Simulation summary

With the study of doping limits (r²SCAN+rVV10, against HSE06's band edges), we obtain for half-Heusler HfPdSn a p-type doping limit above the valence-band top of -0.68 eV and a n-type doping limit below the conduction-band bottom of -0.73 eV.
With the study of doping limits (r²SCAN, against HSE06's band edges), we obtain for Zn₅I₂O₁₂ (R-3) a p-type doping limit above the valence-band top of 1.68 eV.
Calculations on MgO (P6₃/mmc) with the study of doping limits (r²SCAN, against HSE06's band edges) yield a p-type doping limit above the valence-band top of 0.59 eV and a n-type doping limit below the conduction-band bottom of 0.29 eV.
With the study of doping limits (r²SCAN, against HSE06's band edges), we obtain for Er₂O₂Se (P-3m1) a p-type doping limit above the valence-band top of -0.56 eV and a n-type doping limit below the conduction-band bottom of -0.57 eV.
With the study of doping limits (r²SCAN, against HSE06's band edges), we obtain for delafossite LaCuO2 (R-3m) a p-type doping limit above the valence-band top of 0.46 eV.
Calculations on Tl₂ZrO₃ (Cmcm) with the study of doping limits (r²SCAN, against HSE06's band edges) yield a p-type doping limit above the valence-band top of 0.46 eV.
Calculations on ordered Ba₀.₇₅Ca₀.₂₅S (Cmmm) with the study of doping limits (r²SCAN+rVV10, against HSE06's band edges) yield a p-type doping limit above the valence-band top of -0.11 eV and a n-type doping limit below the conduction-band bottom of -1.21 eV.
With the study of doping limits (r²SCAN, against HSE06's band edges), we obtain for LiY8Cu3P4O8 (P63mc) a p-type doping limit above the valence-band top of -1.07 eV and a n-type doping limit below the conduction-band bottom of 1.43 eV.
Calculations on Sn13Ge4 (Fd-3m) with the study of doping limits (r²SCAN, against HSE06's band edges) yield a p-type doping limit above the valence-band top of 0.00 eV and a n-type doping limit below the conduction-band bottom of -1.04 eV.
With the study of doping limits (r²SCAN, against HSE06's band edges), we obtain for cubic perovskite SrTiO₃ a p-type doping limit above the valence-band top of 1.09 eV.
Calculations on CaSn₃O₇ (P-1) with the study of doping limits (r²SCAN, against HSE06's band edges) yield a p-type doping limit above the valence-band top of 2.09 eV and a n-type doping limit below the conduction-band bottom of -0.98 eV.
With the study of doping limits (r²SCAN, against HSE06's band edges), we obtain for Mg3ZnInGa7Te16 (P-4) a p-type doping limit above the valence-band top of 0.83 eV, a n-type doping limit below the conduction-band bottom of 0.51 eV and a lower doping limit of 0.51 eV.
With the study of doping limits (r²SCAN, against HSE06's band edges), we obtain for Na₈Mg₉Al₆SiP₁₆ (P1) a p-type doping limit above the valence-band top of 0.92 eV, a n-type doping limit below the conduction-band bottom of 1.06 eV and a lower doping limit of 0.92 eV.
Calculations on Zn₂SiO₄ (I-42d) with the study of doping limits (r²SCAN, against HSE06's band edges) yield a p-type doping limit above the valence-band top of 1.03 eV and a n-type doping limit below the conduction-band bottom of -0.53 eV.
Calculations on Bi2Al4O9 (Pbam) with the study of doping limits (r²SCAN, against HSE06's band edges) yield a p-type doping limit above the valence-band top of 0.60 eV and a n-type doping limit below the conduction-band bottom of 0.77 eV.
With the study of doping limits (r²SCAN+rVV10, against HSE06's band edges), we obtain for SrLaInS₄ (Pnma) a p-type doping limit above the valence-band top of 1.33 eV, a n-type doping limit below the conduction-band bottom of 0.66 eV and a lower doping limit of 0.66 eV.